Computed values

O vacancy with 2 Al in place of 2 Hf beside it near the interface of monoclinic HfO2(001) on amorphous SiO2, 0.7 Å into the monoclinic HfO2 from interface 1 by HISS (remark: one site in one model; one charge is only metastable; the same calculation in HSE06 missed its lab check) -> 0/-1 transition energy with respect to the valence-band top of monoclinic HfO2 6.56 eV